PdCu3, (100) film, about 7 Å thick; DFT-PBEsol; electronic DOS in a window of about ±0.2 eV centered on the Fermi energy 0.357 states/eV per atom